Calculated properties

S on O's site next to S on O's site in monoclinic HfO2 in P21/c (in its lowest form at each charge) was studied in HSE (remark: not checked against measurements), where its trap level E_t − E_v (-/0) equals 5.48 eV, its pressure coefficient of ε(0/-1) − E_V equals 21 meV/GPa and its pressure coefficient of the depth of the (0/-1) charge transition level below the conduction band edge equals -20 meV/GPa.
Within DD-r2SCAN, C_N–Mg_Al in aluminum nitride (ground-state structure at each charge state q) (remark: the spin is unsure; not checked against measurements) is found to have a trap level E_t − E_v (-/0) of 1.75 eV, a pressure coefficient of ε(0/-1) − E_V of 0 meV/GPa and a pressure coefficient of the depth of the (0/-1) charge transition level below the conduction band edge of 44 meV/GPa.
Within HSE, the point defect Cu_Zr in HZO in No. 65 (remark: less sure for a partly filled d or f shell; the host's gap may be too narrow; this method missed its lab check) is found to have a trap level E_t − E_v (3-/2-) of 3.96 eV and a trap depth E_c − E_t (3-/2-) of 1.40 eV.
Within HISS, Mg_Si–Ti_Si in 4H-silicon carbide (Si(k) and Si(k) sites, total magnetization 1 μ_B (q = -1) and 0 μ_B (q = -2)) (remark: this method missed its lab check) is found to have a trap level E_t − E_v (2-/-) of 1.37 eV and a trap depth E_c − E_t (2-/-) of 2.31 eV.
Within DD-RSH-CAM, F on Se's site in Ge4SeS3 in P-1 (an ordered alloy) (remark: this method missed its lab check) is found to have a trap level E_t − E_v (-/+) of 1.02 eV and a trap depth E_c − E_t (-/+) of 0.56 eV.
Within HSE, the point defect Ge_P in indium phosphide (net magnetization 1 μB (q = 0), 0 μB (q = -1)) is found to have a trap level E_t − E_v (-/0) of 0.27 eV and a trap depth E_c − E_t (-/0) of 1.08 eV. As measured, InP (F-43m) has a defect level above the valence band of 210 meV, or 0.21 eV (for Ge, acceptor, P site). As measured, InP (zincblende, F-43m) has a defect level above the valence band of 210 meV (for Ge, acceptor).
an extra Sc atom in hydrogenated amorphous silicon carbide (SiC:H) with 42% H (mean over cells' lowest sites) was studied in HSE06 on r2SCAN geometries (remark: not checked against measurements; the glass is a bond-switching model; charge or spin leaves the guest in some cells), where its trap level E_t − E_v (0/+) equals 1.80 eV.
C_As–v_As in gallium arsenide (net magnetization 1 μB (q = -1), 0 μB (q = -2)) was studied in DD-r2SCAN (remark: one charge is never the lowest (negative U); the pair isn't bound at some charges), where its trap level E_t − E_v (2-/-) equals 1.18 eV and its trap depth E_c − E_t (2-/-) equals 0.17 eV.
The point defect Ag_Li in ferroelectric lithium tantalate was studied in G0W0@r2SCAN + r2SCAN relaxation energies (remark: less sure for a partly filled d or f shell; a charge may not be stable; the host's gap is unsure; not converged with the cell's size; not checked against measurements), where its trap level E_t − E_v (3+/4+) equals 0.88 eV and its trap level E_t − E_v (0/+) equals 1.70 eV.
The point defect Pt_In in InAl7N8 in No. 8 (ordered alloy) was studied in r2SCAN with HSE06 band edges (remark: spin-orbit coupling matters here, and is left out; less sure for a partly filled d or f shell; a charge may not be stable; an unsure finite-size correction; the host's gap may be too narrow), where its trap level E_t − E_v (2+/3+) equals 0.23 eV and its trap depth E_c − E_t (2+/3+) equals 4.30 eV.
The point defect Br_O in tungsten trioxide in No. 14 (4e position, CN = 2 (W), average neighbour distance 1.97 Å) was studied in r2SCAN with HSE06 band edges (remark: a charge may not be stable; the host's gap is unsure; this method missed its lab check), where its trap level E_t − E_v (+/3+) equals 1.36 eV and its trap depth E_c − E_t (+/3+) equals 1.74 eV.
The point defect B_P in Ga3AlP4 in No. 215 (ordered alloy) was studied in DD-RSH-CAM (remark: not converged with the cell's size), where its trap level E_t − E_v (-/0) equals 0.32 eV and its trap depth E_c − E_t (-/0) equals 2.06 eV.
The point defect H_N in silicon carbodiimide nitride in No. 41 (8b site, CN = 1 (C), d_avg = 1.21 Å) was studied in HSE (remark: a charge may not be stable; the carriers may be the host's own; the host's gap may be too narrow), where its trap level E_t − E_v (3-/2-) equals 5.64 eV and its trap depth E_c − E_t (3-/2-) equals 0.14 eV.
The point defect Ge_Te in BiSbTe3 in No. 10 (ordered alloy, 2n site, 1 Sb + 2 Bi nearest neighbours at a mean 3.04 Å) was studied in r2SCAN+rVV10 with HSE06 band edges (remark: an unsure finite-size correction; spin-orbit coupling matters here, and is left out; this method missed its lab check), where its trap level E_t − E_v (2-/0) equals 0.09 eV and its trap depth E_c − E_t (2-/0) equals 0.52 eV.
The point defect Hg_In in cubic indium oxide (6-coordinate In site, mean In–O bond length 2.19 Å, spin-only moments 0 μB (charge +1) and 1 μB (charge 0)) was studied in HSE, where its trap level E_t − E_v (0/+) equals 0.88 eV and its trap depth E_c − E_t (0/+) equals 1.72 eV.
Li on Mg's site next to N on O's site in MgO in Fm-3m (in its lowest form at each charge) was studied in HSE (remark: not checked against measurements), where its trap level E_t − E_v (-/0) equals 1.71 eV, its pressure coefficient of ε(0/-1) − E_V equals 4 meV/GPa and its pressure coefficient of the depth of the (0/-1) charge transition level below the conduction band edge equals 60 meV/GPa.
Within HISS, O_C–v_C in diamond (carbon) (net magnetization 1 μB (q = +1), 2 μB (q = 0)) (remark: may be a broken-symmetry spin state; this method missed its lab check) is found to have a trap level E_t − E_v (0/+) of 2.17 eV and a trap depth E_c − E_t (0/+) of 3.85 eV.
interstitially incorporated Ti in amorphous HfSiO4 (lowest-energy site per supercell, averaged over supercells) was studied in DD-PBE0 on r2SCAN geometries (remark: not checked against measurements; a learned potential made the glass; this method may prefer other sites), where its trap level E_t − E_v (2+/3+) equals 4.36 eV and its trap level E_t − E_v (0/2+) equals 5.21 eV.
Within r²SCAN, Pt_Si–Li_i in silicon (net magnetization 1 μB (q = 0), 2 μB (q = -1)) (remark: the spin is unsure; this method missed its lab check) is found to have a trap level E_t − E_v (-/0) of 0.69 eV and a trap depth E_c − E_t (-/0) of 0.08 eV.
Within G0W0@r2SCAN + r2SCAN relaxation energies, Bi on Al's site in YAG (Y3Al5O12) in Ia-3d (on the 16a site with 6 O neighbours at a mean 1.92 Å) (remark: spin-orbit coupling matters here, and is left out; a charge may not be stable; the host's gap may be too narrow; not converged with the cell's size; not checked against measurements) is found to have a trap level E_t − E_v (+/2+) of 2.77 eV and a trap level E_t − E_v (0/+) of 2.75 eV.
Within DD-RSH-CAM, the point defect Cl_i in ferroelectric lithium niobate in No. 161 (remark: a lower state may be missing; the guest may have taken a host atom's site; an unsure finite-size correction; this method missed its lab check) is found to have a trap level E_t − E_v (3+/5+) of 2.31 eV and a trap depth E_c − E_t (3+/5+) of 3.89 eV.
Within DD-RSH-CAM, K on Y's site in YAl3N4 in Cm (an ordered alloy) is found to have a trap level E_t − E_v (0/+) of 1.63 eV, a trap depth E_c − E_t (0/+) of 2.63 eV, a trap level E_t − E_v (-/0) of 1.96 eV, a trap depth E_c − E_t (-/0) of 2.30 eV, a trap level E_t − E_v (2-/-) of 2.42 eV and a trap depth E_c − E_t (2-/-) of 1.84 eV.
A vacancy of Zn in zinc-blende ZnS in F-43m (net spin 0 μB at charge 0 and 1 μB at charge -1) was studied in DD-r2SCAN (remark: one charge is never the lowest (negative U)), where its trap level E_t − E_v (-/0) equals 1.05 eV and its trap depth E_c − E_t (-/0) equals 2.89 eV.
Within r²SCAN, interstitially incorporated Ru in amorphous GeSe (lowest-energy site per supercell, averaged over supercells) (remark: not checked against measurements; a learned potential made the glass; charge or spin leaves the guest in some cells; an electronic state is unsure) is found to have a trap level E_t − E_v (-/0) of 0.68 eV.
Within dielectric-dependent range-separated hybrid r2SCAN, P substituting for Cl in an isolated β-ZrNCl monolayer (remark: such values missed their lab check) is found to have a trap level E_t − E_v (+/2+) of 0.96 eV, a trap depth E_c − E_t (+/2+) of 2.92 eV, an ε(+2/+1) vs. vacuum of -7.01 eV, a trap level E_t − E_v (0/+) of 2.12 eV, a trap depth E_c − E_t (0/+) of 1.76 eV and an ε(+1/0) vs. vacuum of -5.85 eV.
W_ad on free-standing ML 2H-WS2 at 4% tensile biaxial strain was studied in r2SCAN+rVV10 + SOC (remark: the adatom has sunk in, nearly as a split interstitial; the same atoms are lower as another defect; such values missed their lab check), where its trap level E_t − E_v (0/+) equals -0.14 eV, its trap depth E_c − E_t (0/+) equals 1.13 eV, its ε(+1/0) vs. vacuum equals -5.82 eV, its trap level E_t − E_v (-/0) equals 1.20 eV, its trap depth E_c − E_t (-/0) equals -0.21 eV and its ε(0/-1) vs. vacuum equals -4.47 eV.
Fe on La's site in hexagonal La2O3 in P-3m1 was studied in HSE (remark: less sure for a partly filled d or f shell; r2SCAN misplaces the host's 4f levels; the host's gap may be too narrow; this method missed its lab check), where its trap level E_t − E_v (2+/3+) equals 0.52 eV, its trap depth E_c − E_t (2+/3+) equals 4.71 eV, its trap level E_t − E_v (0/2+) equals 0.73 eV, its trap depth E_c − E_t (0/2+) equals 4.50 eV, its trap level E_t − E_v (-/0) equals 3.12 eV and its trap depth E_c − E_t (-/0) equals 2.11 eV.
The point defect Ca_In in InAl3P4 in No. 215 (ordered alloy) was studied in r2SCAN with HSE06 band edges + a polaron self-interaction correction (remark: not converged with the cell's size; may be too deep; the host's gap may be too narrow; this method missed its lab check), where its trap level E_t − E_v (-/0) equals 0.57 eV and its trap depth E_c − E_t (-/0) equals 1.83 eV.
The point defect Y_Ti in anatase titanium dioxide in No. 141 (net magnetization 1 μB (q = 0), 0 μB (q = -1)) was studied in DD-r2SCAN (remark: the same atoms are lower as another defect), where its trap level E_t − E_v (-/0) equals 1.19 eV and its trap depth E_c − E_t (-/0) equals 2.78 eV.
Within r²SCAN, the point defect Sc_Ce in ceria (CeO2) in No. 225 (net magnetization 3 μB (q = +2), 2 μB (q = +1)) (remark: the same atoms are lower as another defect; the host itself traps this carrier about as well; this method missed its lab check) is found to have a trap level E_t − E_v (+/2+) of 0.06 eV and a trap depth E_c − E_t (+/2+) of 2.18 eV.
The point defect Mo_Ga in β-gallium oxide (6-coordinate Ga site, mean Ga–O bond length 2.00 Å, spin-only moments 1 μB (charge +2) and 2 μB (charge +1)) was studied in DD-r2SCAN, where its trap level E_t − E_v (+/2+) equals 2.51 eV and its trap depth E_c − E_t (+/2+) equals 3.03 eV.
Within HSE, the point defect Hf_Cd in cadmium telluride (remark: spin-orbit coupling matters here, and is left out; less sure for a partly filled d or f shell) is found to have a trap level E_t − E_v (+/2+) of 1.18 eV and a trap depth E_c − E_t (+/2+) of 0.40 eV.